DFT results

* ZnGe₂O₅ [C2/c]: HSE06 hybrid DFT average Zn-site bond length (7 nearest neighbors) 2.304 angstrom